First-principles data

C at an interstitial site near the interface between (1-100)-oriented 4H-SiC and its SiO2 overlayer, located 1.2 Å inside the amorphous SiO2 layer from interface 2, coordinated by 1 C + 3 Si at charge +2 and by 4 Si at charge -2 by HSE06 hybrid DFT (remark: one site in one model; includes a wider rearrangement of the stack; the defect moves or rebonds away from this site; not converged with the cell's size; this method missed its lab check) → E_opt(0 → -1) above EV of 4H-SiC 2.83 eV, ionic relaxation energy in charge state -1 after a vertical transition from charge state 0 1.06 eV, E_opt(-1 → 0) above EV of 4H-SiC 1.24 eV, ionic relaxation energy in charge state 0 after a vertical transition from charge state -1 0.52 eV, mass-weighted structural difference between the equilibrium geometries in charge states 0 and -1 2.2 amu^½ Å